First-principles data

Formula; Space group; Case; Method; Defect formation energy [eV]
W2RuCuAl4; Pmm2; neutral Cu-on-W antisite (14-fold site), 32-atom cell, from the pure elements; DFT (PBEsol); -0.35